{"compound": "ordered In₀.₅Ga₀.₅Bi", "system": "(110) film, roughly 13 angstroms thick, using the ordered phase's crystallographic axes, outermost bismuth atoms replaced by antimony", "method": "PBEsol", "work function [eV]": 4.2}
{"compound": "NiCu₂Zn₃ (101̄0)", "space_group": "P3̄m1, No. 164", "system": "7.1 Å thick film", "method": "BEEF-vdW", "work function [eV]": 4.7}
{"compound": "TiRu5Si4", "space_group": "P4/mmm", "system": "(101) surface, 11.5 Å film", "method": "LDA", "work function [eV]": 4.3}
{"compound": "Zr₃RuRh₂ (101̄0)", "space_group": "P3̄m1, No. 164", "system": "4.0 Å thick film", "method": "HSE06", "work function [eV]": 3.4}
{"compound": "PuPd₂Si₂ (100)", "space_group": "I4/mmm, No. 139", "system": "8.1 Å thick film", "method": "PBEsol", "remark": "not the ground state", "work function [eV]": 4.1}
{"compound": "VGa₃ (100)", "space_group": "I4/mmm, No. 139", "system": "9.2 Å thick film", "method": "LDA", "work function [eV]": 4.6}
{"compound": "RuNi₂Cu₂ (101̄1)", "space_group": "R3̄m, No. 166", "system": "8.8 Å thick film", "method": "LDA", "work function [eV]": 5.0}
{"compound": "AgIn4", "space_group": "I4/m", "system": "(001) surface, 4.9 Å film", "method": "HSE06", "remark": "doubtful", "work function [eV]": 4.1}
{"compound": "Au₅Cu₄Ga₂ (100)", "space_group": "C2/m, No. 12", "system": "4.3 Å thick film", "method": "PBEsol", "work function [eV]": 4.8}
{"compound": "ZrTi₂Ru₃ (110)", "space_group": "P4/mmm, No. 123", "system": "4.4 Å thick film", "method": "GAM", "work function [eV]": 4.1}
{"compound": "Zr₄GaSi (101)", "space_group": "P4/mcc, No. 124", "system": "4.1 Å thick film", "method": "PBEsol", "work function [eV]": 3.8}
{"compound": "Fe2PdAl2B2", "space_group": "Cmmm", "system": "(100) surface, 7.2 Å film", "method": "HSE06", "work function [eV]": 4.3}
{"compound": "Ru₂Ni₂Cu (110)", "space_group": "I4/mmm, No. 139", "system": "7.4 Å thick film", "method": "r2SCAN", "work function [eV]": 4.8}
{"compound": "Ti2Ta2Ru3Cu", "space_group": "R3m", "system": "(11-20) surface, 4.4 Å film", "method": "HSE06", "work function [eV]": 4.4}
{"compound": "ordered Hf₀.₂Ti₀.₈C (001)", "space_group": "I4/m, No. 87", "system": "8.7 Å thick film", "method": "PBEsol", "remark": "doubtful", "work function [eV]": 4.3}
{"compound": "BaAuGa2", "system": "(11-20) film, about 9 Å thick (on the ordered crystal's own axes), with Al for the outermost Ga", "method": "PBEsol", "work function [eV]": 3.3}
{"compound": "TiW₂Mn (100)", "space_group": "P4/nmm, No. 129", "system": "8.6 Å thick film", "method": "PBEsol", "work function [eV]": 4.7}
{"compound": "RuIr₃ (111)", "space_group": "Pm3̄m, No. 221", "system": "6.6 Å thick film", "method": "r2SCAN", "work function [eV]": 5.2}
{"compound": "CaMgY₂ (110)", "space_group": "P4/mmm, No. 123", "system": "10.6 Å thick film", "method": "WC", "work function [eV]": 2.2}
{"compound": "TiPtAu (100)", "space_group": "P4/nmm, No. 129", "system": "10.1 Å thick film", "method": "HSE06", "work function [eV]": 4.2}
{"compound": "SmOF (0001)", "space_group": "R3̄m, No. 166", "system": "6.4 Å thick film", "method": "HLE17", "work function [eV]": 6.8}
{"compound": "Hf2Ni4ZnGa", "system": "(10-10) film, about 10 Å thick, with Pt for the outermost Ni", "method": "HSE06", "work function [eV]": 4.1}
{"compound": "TiAu", "system": "(100) film, t ≈ 14 Å, outermost Au atoms replaced with Cu", "method": "r2SCAN", "remark": "doubtful", "work function [eV]": 4.0}
{"compound": "PdIn₂ (010)", "space_group": "Fddd, No. 70", "system": "7.4 Å thick film", "method": "BEEF-vdW", "work function [eV]": 4.3}
{"compound": "RhPd₃As₈ (0001)", "space_group": "R3̄, No. 148", "system": "3.5 Å thick film", "method": "HSE06", "work function [eV]": 5.0}
{"compound": "Sc₃Cu₂Al (101)", "space_group": "P4/mmm, No. 123", "system": "6.1 Å thick film", "method": "r2SCAN", "work function [eV]": 3.7}
{"compound": "TiRh₂Al₃", "system": "(110) film, roughly 8 angstroms thick, using the ordered phase's crystallographic axes, outermost aluminum atoms replaced by cobalt", "method": "r2SCAN", "remark": "doubtful", "work function [eV]": 4.4}
{"compound": "La2CoAg", "space_group": "P21/m", "system": "(010) surface, 4.5 Å film", "method": "r²SCAN+rVV10", "work function [eV]": 2.7}
{"compound": "TiPdNiSn (110)", "space_group": "F4̄3m, No. 216", "system": "11.0 Å thick film", "method": "PBEsol", "work function [eV]": 4.5}
{"compound": "Lu₅Ir₂ (001)", "space_group": "C2/c, No. 15", "system": "3.5 Å thick film", "method": "HSE06", "work function [eV]": 2.6}
{"compound": "La₂AlSi (010)", "space_group": "Amm2, No. 38", "system": "9.0 Å thick film", "method": "r²SCAN+SOC", "work function [eV]": 3.0}
{"compound": "V4AuC2S", "space_group": "P-6m2", "system": "(11-20) surface, 4.5 Å film", "method": "HSE06", "work function [eV]": 4.3}